Computed values

| compound | symmetry | system | functional | remark | result |
|---|---|---|---|---|---|
| Ba<sub>2</sub>SnGeO<sub>6</sub> | P2<sub>1</sub> | - | DFT-r2SCAN | - | average nearest-neighbor distance around Ge (CN = 4) 1.779 Å; average nearest-neighbor distance around Sn (CN = 4) 1.998 Å |
| BeCuAgSnTe<sub>4</sub> | I-4 | - | DFT-HSE06 | - | ΔH<sub>f</sub> -0.3 eV/atom |
| CsRbSn2F6 | Amm2 | - | DFT-r2SCAN | doubtful | average electron effective mass 1.33 m₀ |
| Ti<sub>2</sub>PtN | R-3m | lattice fixed to that of Ti<sub>2</sub>RhN | DFT-HSE06 | - | calculated electronic band gap 0.0 eV |